DFT results

At the HSE06 hybrid DFT level, the (001) surface of ThCrS3 in Pnma (11.7 Å film) (remark: not the ground state; doubtful) shows a theoretical bandgap energy of 0.31 eV. At the r2SCAN50 level, In$_{Cd}$ in Fr$_{2}$CdTe$_{2}$ in Ibam (1-in-6 replacement) shows a theoretical E$_{gap}$ (HOMO-LUMO) of 2.315 eV, a cell spin magnetic moment of 1 μ_B and a maximum local spin moment of 0.220 μ_B. According to HSE06 hybrid DFT, Pd$_{Ge}$ in orthorhombic perovskite zinc metagermanate (1-in-8 replacement) has a theoretical largest gap near E$_{F}$ of 3.485 eV and a theoretical E$_{gap}$ (HOMO-LUMO) of 3.485 eV. According to HSE06 hybrid DFT, FrCsMn$_{2}$Br$_{6}$ in P$\bar{6}$m2 (remark: not the ground state; doubtful: it includes the strain energy of another functional's geometry) has a mixing energy relative to FrMnBr$_{3}$ and CsMnBr$_{3}$ in the P63/mmc structure of 0.898 meV per atom. At the DFT-LDA level, a neutral Sn vacancy (6-fold site) in SnCl2 in C2/m (27-atom cell) shows a theoretical largest gap near E$_{F}$ of 1.227 eV and a theoretical E$_{gap}$ (HOMO-LUMO) of 1.022 eV. As measured, undoped SnCl2 (Pnma) has a band gap of 3.9 eV. According to HSE06 hybrid DFT, Sc$_{Rh}^{0}$ (next to 7 Ga, 6 Rh and 1 Sc) in ScRh$_{6}$Ga$_{5}$ in C2/m (36-atom supercell, referenced to the pure elements) (remark: doubtful: it includes the strain energy of another functional's geometry) has a formation energy E$_{f}$ of 1.66 eV. At the r2SCAN meta-GGA level, the (101) surface of Ti5CuAl4 in P4/mmm (11.1 Å film) shows a theoretical bandgap energy of 0.00 eV. According to DFT (PBEsol), a Sc$_{2}$ZnGa(110) slab in Fm$\bar{3}$m (7.0 Å thick film) has a vacuum work function of 4.00 eV. According to r2SCAN+SOC, a La$_{3}$CSb(10$\bar{1}$0) slab in P6$_{3}$/mmc (18.1 Å thick film) has a near-Fermi-level density of states (DOS, window half-width ≈ 0.2 eV) of 1.017 states/eV per atom. At the HSE06 hybrid DFT level, a neutral Al vacancy in InGa3AlN5 in Imm2 (50-atom cell, from the pure elements) (remark: doubtful: it includes the strain energy of another functional's geometry) shows a formation energy E$_{f}$ of 9.58 eV. At the DFT (PBEsol) level, N$_{S}$ (site 3 of 9) in a sheet of ordered Hf$_{0.6}$Zr$_{0.4}$S$_{1.8}$Te$_{0.2}$ (1-in-18 replacement) shows a theoretical E$_{gap}$ (HOMO-LUMO) of 0.000 eV. At the HSE06 hybrid DFT level, a neutral Ga-on-In antisite in InGaTe3 in P1 (30-atom cell) shows a theoretical largest gap near E$_{F}$ of 1.027 eV and a theoretical E$_{gap}$ (HOMO-LUMO) of 1.027 eV.